Formula  System  Theory  Remark  Lower limit of log10 of the uptake-rate ratio Ru(0001)/InGaZnO4 at 150 °C  Lower limit of log10 of the uptake-rate ratio Ru(0001)/InGaZnO4 at 250 °C  Lower limit of log10 of the uptake-rate ratio Ru(0001)/InGaZnO4 at 350 °C  Upper estimate of log10 of the uptake rate on Ru(0001) relative to InGaZnO4 at 150 °C  Upper estimate of log10 of the uptake rate on Ru(0001) relative to InGaZnO4 at 250 °C  Upper estimate of log10 of the uptake rate on Ru(0001) relative to InGaZnO4 at 350 °C
bare Ru(0001) surface relative to amorphous InGaZnO4 with 6.9 OH nm⁻²  initial uptake of tricarbonyl(trimethylenemethane)ruthenium with no inhibitor, partial pressure of the precursor: 10 Pa  transition-state theory on optB88-vdW//r²SCAN+rVV10 (no better than guessing on published processes)  r2SCAN+rVV10 missed its lab check on sticking probabilities; first steps on ideal surfaces, not a film's selectivity; one patch of a glass that a learned potential made; the limits are for a further step that takes 1 s or no time; the slab has a lower form; this approach missed its lab check on selectivity; uptake on InGaZnO4 may be too low; uptake on Ru(0001) may be too high  7.4  6.9  6.5  8.6  10.3  9.8